monoclinic I5In2Tl3 in #12; DFT (PBEsol); bulk modulus 18 GPa
tetragonal BeMg3N2O in #123; DFT (PBEsol); bulk modulus 133 GPa
cubic AgPPd in #216; DFT (PBEsol); bulk modulus 138 GPa
V5Al in Cmmm; PET-MAD-S 1.6 (machine-learned potential); bulk modulus 153 GPa
WNi3 in Pm-3n; EAM (force field); bulk modulus 187 GPa
hexagonal CN4Ta3Ti2 in #187; PET-OMat-S (machine-learned potential); bulk modulus 283 GPa
monoclinic CTiW in #8; DFT (PBEsol); bulk modulus 274 GPa
trigonal O6PbRuTe in #149; SevenNet-0 (machine-learned potential); bulk modulus 75 GPa
rhombohedral Cu3GaTi2 in #166; DFT (PBEsol); bulk modulus 148 GPa
monoclinic BrI3O4Sc4 in #8; MACE-MPA-0+D3(BJ) (machine-learned potential); bulk modulus 36 GPa
tetragonal GaLiMg2S4 in #121; SevenNet-0 (machine-learned potential); bulk modulus 46 GPa
cubic La4OSe3 in #221; DFT-LDA; bulk modulus 90 GPa
monoclinic AlAsGa2In4Sb6 in #8; DFT (PBEsol); bulk modulus 48 GPa
hexagonal CuMgP in #189; PET-OMAD-S (machine-learned potential); bulk modulus 99 GPa
tetragonal CHf2N2Zr in #139; DFT (PBEsol); bulk modulus 267 GPa
Ag4Cd2Si2Se7S in Pm; DFT (PBEsol); bulk modulus 56 GPa
tetragonal AuCu2Zn3 in #123; DFT (PBEsol); bulk modulus 138 GPa
tetragonal AlBaGa2Zn in #119; HSE03+SOC; bulk modulus 52 GPa
Cr2Sn in I4/mmm; PET-OMat-S (machine-learned potential); bulk modulus 108 GPa
orthorhombic GeS4Se4Si3 in #44; HSE06+D3(BJ); bulk modulus 22 GPa
cubic Hf3Ru4Si in #229; PET-OMAD-S (machine-learned potential); bulk modulus 214 GPa
orthorhombic MoSiZr in #69; DFT (PBEsol); bulk modulus 180 GPa
trigonal CaMg6N6Sr2 in #162; PET-OMAD-S (machine-learned potential); bulk modulus 97 GPa
hexagonal CsLaS2 in #194; SevenNet-l3i5 (machine-learned potential); bulk modulus 34 GPa
monoclinic In4N2PSb in #6; PET-OMAD-S (machine-learned potential); bulk modulus 78 GPa
tetragonal O6Sc2Sr3 in #139; DFT (PBEsol); bulk modulus 112 GPa
In4TeN3 in Pm-3m; DFT (PBEsol); bulk modulus 99 GPa
hexagonal BaLa in #187; HSE06 hybrid DFT; bulk modulus 15 GPa
orthorhombic GaPtRh2 in #65; PET-MAD-S 1.6 (machine-learned potential); bulk modulus 229 GPa
rhombohedral F6SnSr in #166; PET-MAD-S 1.6+D3(BJ) (machine-learned potential); bulk modulus 66 GPa
orthorhombic Pt3Sc2Ti in #71; DFT (PBEsol); bulk modulus 158 GPa
tetragonal SnZr2 in #140; MACE-MPA-0 (machine-learned potential); bulk modulus 101 GPa